Computed values

crystal  case  method  remark  energy of the uncleaved crystal above the bulk monoclinic phase (space group P21/c) [meV per cation]
a free-standing (100) film of 8 cation layers cut from tetragonal (P42/nmc) Hf0.5Zr0.5O2  indexed on a 3.6 × 3.6 × 5.2 Å cell, Hf and Zr in alternate planes, with 1 × (O added as a peroxide) on each face per 37 Å² cell  r2SCAN+rVV10  not checked against measurements  94.5